Calculated properties

formula & space group & case & functional & remark & result \\
\hline
SiGe (F-43m) with 6.25% of the Ge atoms replaced by Ga (1.5×10²¹ cm⁻³) & - & non-SOC calculation, ordered alloy host at its undoped r2SCAN lattice constants, periodic neutral impurity array & LAK on r2SCAN geometries & not checked against measurements & energy of the L-point electron valley measured from the conduction-band edge, without doping 0.451 eV; change with doping in the height of the L valley above the conduction band edge 0.028 eV \\
monoclinic HfO$_{2}$ & - & Ti$_\text{i}$, spin-polarized, total moment 0 μB at charge state +4 and 1 μB at charge state +3 & DD-r2SCAN & the host also self-traps holes; such values missed their lab check & emission linewidth at 0 K for hole capture by the +3 charge state 0.51 eV \\
aqueous [Ir(OH)6]²⁻ & - & octahedral, doublet & B3LYP-D4/C-PCM with 12 explicit outer waters & - & average Ir–O(hydroxide) bond length 2.019 Å; mean H-bond count with outer waters (solute as donor) 4.3; mean number of H-bonds accepted by the solute from the outer waters 9.7 \\
gas-phase dissociation SiH3(hfac) → SiH2(hfac) + H & - & hfac: hexafluoroacetylacetonato & B2GP-PLYP-D3(BJ)//ωB97X-D3(BJ) & not checked against measurements & bond dissociation energy at 0 K 1.70 eV \\
silicon dangling bond back-bonded to one oxygen and two germanium atoms near the interface of HfO$_{2}$/SiO$_{2}$ on Si$_{0.75}$Ge$_{0.25}$(001) biaxially strained to match silicon & - & 0.4 Å into the Si0.75Ge0.25 from interface 4, the lower (001) face of Si0.75Ge0.25 against SiO2, total charge 0, reaction: among the atoms of Si• + H2S, a step that breaks Hf-S and forms Si-S and Hf-H & HSE06 & one path at one site in one model; not checked against measurements & E$_{IS}$ relative to neutral DB + H$_{2}$S(g) -0.32 eV; E$_{FS}$ relative to neutral DB + H$_{2}$S(g) 0.14 eV \\
wurtzite GaN & P63mc & interstitial Si & HSE06 & a further charge may be stable; a lower state may be missing; this method missed its lab check & upper limit of the stable charge-state range 4 e; lowest stable charge state q 0.00 e \\
interstitial H in amorphous In2O3 & - & charge -1, as a hydroxyl whose O is bonded to In at 2.19 Å, In at 2.34 Å, In at 2.37 Å, with the next O 1.81 Å from H & r²SCAN & a learned potential made the glass; this method's wavenumbers just missed their lab check & calculated harmonic O-H stretch frequency 3216 cm^-1; O–H bond distance 0.992 Å; H Bader charge 0.62 e \\
O vacancy near the interface of a SiO$_{2}$ layer on the polar faces of Al$_{0.25}$Ga$_{0.75}$N & - & 1.0 Å into the amorphous SiO2 from interface 1, the metal face, (0001), of Al0.25Ga0.75N against SiO2, total charge 0, reaction: the O vacancy + H2 → 2 H on its cations & r2SCAN + transition-state theory with a kT/h prefactor & one path at one site in one model; not checked against measurements & log10(k$_{rev}$/s⁻¹) with zero-point energy correction at 125 °C -3.0; log10(k$_{rev}$/s⁻¹) with zero-point energy correction at 400 °C 3.7 \\
Mn solutes at the symmetric Σ7 (21$\bar{3}$0)[0001] tilt boundary in hcp Ru & - & on Ru sites, solute coverage 3.28 atoms/nm² & LDA + Landauer transport & the same calculation in r2SCAN missed its lab check on pure metals' clean boundaries; what a magnetic solute adds depends strongly on the functional; may not be converged & solute-induced increase in specific grain boundary resistance 0.141 fΩ m²; ASR (area-specific resistance) 0.715 fΩ m²; mean electron reflection probability 51.1 %; G/A (Landauer) 0.7156 ×10¹⁵ S/m² \\
CaTiO$_{3}$ perovskite & - & (110) thin film at a biaxial misfit strain of -2%, Pnma symmetry, a ≤ b in pseudocubic notation & PBEsol on r2SCAN+rVV10 geometries & not checked against measurements & a-axis Born effective charge averaged over the Ca atoms 2.44 e; avg. Ca Born effective charge (BEC, bb component) 2.44 e; ⟨Z*$_{cc}$⟩ of Ca 2.39 e; a-axis Born effective charge averaged over the Ti atoms 6.88 e; avg. Ti Born effective charge (BEC, bb component) 6.88 e; ⟨Z*$_{cc}$⟩ of Ti 7.12 e \\
the reaction Al(C2H5)Cl* → AlCl* + C2H5* on Al-terminated Al3Ta(110) & - & - & harmonic transition-state theory on rev-vdW-DF2 & this method missed its lab check on barriers; no saddle, and the path may rise further & log₁₀ of the forward rate constant k$_{f}$ (s⁻¹) at 200 °C 6.4; log₁₀ of the forward rate constant k$_{f}$ (s⁻¹) at 300 °C 7.5; log₁₀ of the forward rate constant k$_{f}$ (s⁻¹) at 400 °C 8.2; lg(k$_{rev}$/s⁻¹) at 300 °C, site-normalised, unit coverages 12.8 \\
gaseous HfF2(NH3) & - & name: amminedifluorohafnium & r2SCAN-D4//ωB97X-D3(BJ) & not checked against measurements; the spin-orbit correction may lower a closed shell slightly too much & IE_v 6.23 eV; adiabatic IP 5.80 eV; VEA 0.34 eV; adiabatic EA with the anion optimized to a complex of weakly interacting fragments 0.11 eV \\
cleavage of the Ge–Si bond by HF in water for the GeH(GeH$_{3}$)(SiH$_{3}$)-SiH$_{3}$ cluster model of SiGe & - & microsolvated by 3 additional H2O, c(etchant) = 1 mol/L, direct path without an adduct & ωB97M-V/C-PCM//B3LYP-D4 & this method missed its lab check & free energy of the pre-reaction complex with respect to the isolated reactants at 25 °C 43.8 kJ/mol; Gibbs free energy of the transition state (Ge–F formation, Ge–Si cleavage, 3 H transfers) relative to the separated reactants at 25 °C 191.8 kJ/mol; ΔG$_{PC}$ relative to isolated reactants (T = 25 °C) 45.9 kJ/mol \\
TiI₄ + BCl₃ → TiClI₃ + BCl₂I (gas-phase ligand exchange) & - & - & PBE0-D3(BJ)//ωB97X-D3(BJ) & not checked against measurements & singlet TS enthalpy at 298 K with respect to the isolated reactants (step 1 of 2) 29.1 kJ/mol \\
Ir(111) slab with a single Ta-for-Ir substitution at 4.4 Å depth & - & - & RPBE on rescaled rev-vdW-DF2 geometries & the same calculation in rev-vdW-DF2 missed its lab check on pure metals & E$_{sub}$ (Ta replacing Ir, solid Ta and Ir as references) -2.19 eV \\
bare (0001) β-Si$_{3}$N$_{4}$ & - & surface Si atom (bonded to 3 N, and to C of the adsorbate; 0.2 Å below the adsorbate-free surface's top heavy atom; one of 3 alike) beside reacted GaMe3 (split into Ga (on N) and 3 × CH3 (on Si)), coverage 0.67 × 10¹⁴ cm⁻² & r2SCAN+rVV10 & the surface is metastable, as it has a lower form; other products may be lower & length of the shortest silicon–nitrogen bond 1.73 Å; d$_{max}$(Si–N) 1.78 Å; interatomic distance of the Si-C bond (substrate to adsorbate) 1.86 Å \\
the gas-phase abstraction MoOF4 + SiCl3 → MoOF3 + SiCl3F & - & - & ωB97M-V//ωB97X-D3(BJ) & this method missed its lab check on activation energies; part of the path wasn't followed, so the barrier may be higher & transition-state enthalpy at 298 K (relative to the separated reactants, doublet path) -9.1 kJ/mol \\
the gas-phase ion-pair formation e⁻ + RuI(CO)4 → RuI(CO)3⁻ + CO⁺ + e⁻ & - & - & PBE0-D3(BJ)//ωB97X-D3(BJ) & not checked against measurements & thermochemical reaction threshold ΔE(0 K) 12.39 eV \\
AlIn$_{3}$As$_{4}$ & P$\bar{4}$3m & Si$_\text{As}$, alloy with ordered site occupancies & r2SCAN+rVV10 with HSE06 band edges & this method missed its lab check & upper limit of the stable charge-state range 0.00 e; lowest stable charge state q -1 e \\
an isolated pair of neutral Al and Ta atoms & - & lowest electronic state found, head-on collision, by centre-of-mass energy & scalar-relativistic CCSD(T) & not checked against measurements; lacks spin-orbit coupling, which matters here & distance of closest approach at 10 eV 1.575 Å; distance of closest approach at 30 eV 1.313 Å; distance of closest approach at 100 eV 1.032 Å \\
wz-AlN with a cation-site Sc concentration of 8.33% & - & (0001) thin film, in-plane biaxial strain -2%, one Al$_{44}$Sc$_{4}$N$_{48}$ quasirandom supercell, homogeneous ferroelectric switching along the path through the planar h-BN-like configuration & HSE06 on r2SCAN+rVV10 geometries & - & computed E$_{gap}$ (at the transition state) 3.9 eV \\
gas-phase reaction Zn(C2H5)(hfac) → Zn(C2H5) + hfac & - & hfac: hexafluoroacetylacetonate & optB88-vdW//PBE0-D3(BJ) & not checked against measurements & molar reaction enthalpy at 298 K 402.0 kJ/mol \\
SiH$_{2}$(NCO)⁻ + H dissociation channel of electron attachment to an isolated SiH$_{3}$(NCO) molecule & - & - & B2GP-PLYP-D3(BJ)//ωB97X-D3(BJ) & not checked against measurements & thermochemical reaction threshold ΔE(0 K) 2.05 eV \\
gas-phase reaction V(NMe2)4 + HF → VF(NMe2)3 + HNMe2 & - & - & transition-state theory on r2SCAN-D4//PBE0-D3(BJ) & not checked against measurements; the reactants first form a complex; the barrier from the reactants' complex may be much higher & log10(k$_{obs}$/s⁻¹) under pseudo-first-order conditions, 100 Pa co-reactant, 300 °C 6.5; log10(k$_{obs}$/s⁻¹) under pseudo-first-order conditions, 100 Pa co-reactant, 400 °C 5.9 \\